First-principles data

We ran BEEF-vdW on the neutral point defect P_i in GaCa4P [P4/mmm] (24-atom supercell) and found that its electronic DOS in a window of about ±0.4 eV centered on the Fermi energy is 0.427 states/eV per atom.

We ran r²SCAN+SOC on the neutral point defect Al_Ca in AlAuCa [Pnma] (24-atom supercell) and found that its electronic DOS in a window of about ±0.4 eV centered on the Fermi energy is 0.406 states/eV per atom.

When the neutral point defect Pd_i in Sn4PdPt [P4/mmm] (24-atom supercell) is calculated with DFT (PBEsol), the electronic DOS in a window of about ±0.4 eV centered on the Fermi energy is 0.423 states/eV per atom.

We ran HISS on the point defect Na_Si in dizirconium silicide (Zr2Si) [I4/mcm] (with 25% sodium) and found that its electronic DOS in a window of about ±0.4 eV centered on the Fermi energy is 0.394 states/eV per atom.

We ran DFT-LDA on CoMgAs [Pnma] and found that its electronic DOS in a window of about ±0.4 eV centered on the Fermi energy is 0.612 states/eV per atom.

We ran r2SCAN meta-GGA on the neutral point defect N_i in In2Ti2N [R-3m] (35-atom supercell) and found that its electronic DOS in a window of about ±0.4 eV centered on the Fermi energy is 0.457 states/eV per atom.

When the neutral point defect Pd_Ge (site 1 of 3) in TiPd3La2Ge4 [P-4m2] (30-atom supercell) is calculated with MS1, the electronic DOS in a window of about ±0.4 eV centered on the Fermi energy is 0.511 states/eV per atom.

We ran PBEsol+SOC on Al4NiCo2Rh [R-3m] and found that its electronic DOS in a window of about ±0.4 eV centered on the Fermi energy is 0.505 states/eV per atom, its largest atomic spin magnetic moment is 0.446 Bohr magnetons and its maximum absolute site-resolved orbital moment m_orb is 0.021 Bohr magnetons.